First-principles data

CrB<sub>4</sub> (chromium tetraboride) (space group Immm), ε = +1.6% along [100], all other strain components zero by DFT-LDA -> calculated E<sub>g</sub> 0.00 eV